Calculated properties

r2SCAN+rVV10 run on MgC2O4Cl2 in C2 finished: magnitude of the lattice energy = 192.2 kJ mol⁻¹
r2SCAN+D4 run on C8N4S8 in P-1 finished: magnitude of the lattice energy = 124.0 kJ mol⁻¹
r2SCAN+D3 run on thiophosphoryl fluoride in Pnma finished: magnitude of the lattice energy = 34.4 kJ mol⁻¹
optB86b-vdW run on antimony pentachloride in P6_3/mmc finished: magnitude of the lattice energy = 83.2 kJ mol⁻¹
r2SCAN+rVV10 run on SO2 in Aea2 finished: magnitude of the lattice energy = 45.1 kJ mol⁻¹, crystal lattice energy with the vdW correction omitted = 27.2 kJ mol⁻¹
rev-vdW-DF2 run on HgGaCl4 in P-1 finished: magnitude of the lattice energy = 192.1 kJ mol⁻¹
r2SCAN+D3 run on SiH3 in P2_1/c finished: magnitude of the lattice energy = 34.1 kJ mol⁻¹
optB86b-vdW run on trifluorosilane in R3m finished: magnitude of the lattice energy = 41.6 kJ mol⁻¹
r2SCAN+D4 run on HgCH4 in P2_1/m finished: magnitude of the lattice energy = 42.2 kJ mol⁻¹
r2SCAN+D4 run on B2H5Cl in P2_1/m finished: magnitude of the lattice energy = 32.4 kJ mol⁻¹
r2SCAN+D4 run on antimony trichloride in Pnma finished: magnitude of the lattice energy = 71.5 kJ mol⁻¹
r2SCAN+rVV10 run on ZrCCl8 in P-1 finished: magnitude of the lattice energy = 142.4 kJ mol⁻¹